- gas-phase ion-pair formation e⁻ + Y(iPr-fmd)3 → Y(iPr-fmd)2⁺ + iPr-fmd⁻ + e⁻, iPr-fmd: N,N'-diisopropylformamidinato: PBE0-D3(BJ)//ωB97X-D3(BJ) (remark: not checked against measurements) thermochemical threshold energy at 0 K 7.22 eV
- Si2N2O (Cmc2_1, No. 36), Ni substituting for Si, charge -2, spin 1, about C1 symmetry, nucleus: Si with 1 O at 1.57 Å and 3 N at 1.74 to 1.75 Å, 3.06 Å from the atom with the most spin: DD-PBE0 on HSE06 geometries net spin on the atom (in its Voronoi cell) 0.004 electrons